Calculated properties

When a free-standing (001) film of 6 cation layers cut from tetragonal (P42/nmc) ZrO2 (indexed on a 3.6 × 3.6 × 5.2 Å cell, 1×2 cell, bare) is calculated with r2SCAN+rVV10 (remark: not checked against measurements), the surface energy (mean of both faces) is 1.65 J/m2, the energy relative to the bulk monoclinic (P21/c) phase is 503.9 meV per cation, the energy of the crystal that it was cut from relative to the bulk monoclinic (P21/c) phase is 60.9 meV per cation and the magnitude of the difference between its faces' vacuum levels is 0.00 eV.
We ran one-shot HSE06 on r2SCAN+rVV10 orbitals and geometries on a vacuum-separated HfO2 (-101) slab containing 16 cation layers and constructed from the monoclinic structure (space group P21/c) (no adsorbates) (remark: not checked against measurements) and found that its surface energy (mean of both faces) is 1.47 J/m2 and its energy relative to the bulk monoclinic (P21/c) phase is 198.6 meV per cation.
When an unsupported 6-cation-layer Hf0.5Zr0.5O2 (010) slab cleaved from the centrosymmetric orthorhombic Pbcn phase (indexed with a = 4.9 Å, b = 5.7 Å, c = 5.2 Å, alternating Hf/Zr layers, no adsorbates) is calculated with HSE06 on r2SCAN+rVV10 geometries (remark: not checked against measurements), the surface energy (mean of both faces) is 1.32 J/m2, the energy relative to the bulk monoclinic (P21/c) phase is 439.3 meV per cation, the energy of the crystal that it was cut from relative to the bulk monoclinic (P21/c) phase is 84.1 meV per cation and the magnitude of the difference between its faces' vacuum levels is 0.31 eV.